gas-phase dissociation PtCp2⁻ (rearranged) → PtCp + Cp⁻
functional: ωB97M-V//ωB97X-D3(BJ)
remark: not checked against measurements
dissociation energy at 0 K: 2.80 eV

the gas-phase dissociation Pt(MeCp)Me2(NH2)⁺ → Pt(MeCp)Me2 + NH2⁺
functional: ωB97M-V//ωB97X-D3(BJ)
remark: not checked against measurements
dissociation energy at 0 K: 6.34 eV

gas-phase dissociation YCl2(OtBu)⁻ → YCl(OtBu) + Cl⁻
functional: ωB97M-V//ωB97X-D3(BJ)
remark: not checked against measurements
dissociation energy at 0 K: 2.78 eV

gas-phase dissociation Ga(NH2)(NHtBu)2⁺ → Ga(NHtBu)2 + NH2⁺
functional: ωB97M-V//ωB97X-D3(BJ)
remark: not checked against measurements
dissociation energy at 0 K: 7.30 eV

the gas-phase dissociation Co(acac)(CO)⁺ → Co(acac)⁺ + CO, acac: acetylacetonato
functional: ωB97M-V//ωB97X-D3(BJ)
remark: not checked against measurements
dissociation energy at 0 K: 1.25 eV

the gas-phase dissociation Pt(CO)3(py)⁻ (in loosely held pieces) → Pt(CO)2(py)⁻ (as loosely held pieces) + CO, py: pyridine
functional: ωB97M-V//ωB97X-D3(BJ)
remark: not checked against measurements
dissociation energy at 0 K: 1.16 eV

the gas-phase dissociation TaO(OH)(OtBu)2⁻ (in loosely held pieces) → TaO(OtBu)2⁻ + OH
functional: ωB97M-V//ωB97X-D3(BJ)
remark: not checked against measurements; the ion is at best metastable
dissociation energy at 0 K: 4.40 eV

gas-phase dissociation MgCp(NEt2)⁺ → Mg(NEt2) + Cp⁺
functional: ωB97M-V//ωB97X-D3(BJ)
remark: not checked against measurements
dissociation energy at 0 K: 5.28 eV

gas-phase dissociation V(O)Et3⁻ → V(O)Et2 + C2H5⁻
functional: ωB97M-V//ωB97X-D3(BJ)
remark: not checked against measurements
dissociation energy at 0 K: 3.76 eV

the gas-phase dissociation Y(NH2)(NEtMe)2⁺ (rearranged) → Y(NH2)(NEtMe) + NEtMe⁺ (rearranged)
functional: ωB97M-V//ωB97X-D3(BJ)
remark: not checked against measurements
dissociation energy at 0 K: 2.05 eV

gas-phase dissociation Pt(OH)(Me-amd)⁻ (rearranged) → Pt(Me-amd)⁻ (rearranged) + OH, Me-amd: N,N'-dimethylacetamidinato
functional: ωB97M-V//ωB97X-D3(BJ)
remark: not checked against measurements
dissociation energy at 0 K: 4.09 eV

gas-phase dissociation PdMe2(PMe3)⁻ → PdMe2⁻ + PMe3
functional: ωB97M-V//ωB97X-D3(BJ)
remark: not checked against measurements
dissociation energy at 0 K: 0.72 eV

gas-phase dissociation InMe2(dmae)⁺ → InMe2 + dmae⁺ (rearranged), dmae: 2-dimethylaminoethoxo
functional: ωB97M-V//ωB97X-D3(BJ)
remark: not checked against measurements
dissociation energy at 0 K: 0.97 eV

gas-phase dissociation InCl2(hfac)⁻ → InCl(hfac) + Cl⁻, hfac: hexafluoroacetylacetonato
functional: ωB97M-V//ωB97X-D3(BJ)
remark: not checked against measurements
dissociation energy at 0 K: 2.90 eV

gas-phase dissociation PtCpMe3⁻ (rearranged) → PtMe3⁻ + Cp
functional: ωB97M-V//ωB97X-D3(BJ)
remark: not checked against measurements
dissociation energy at 0 K: 1.55 eV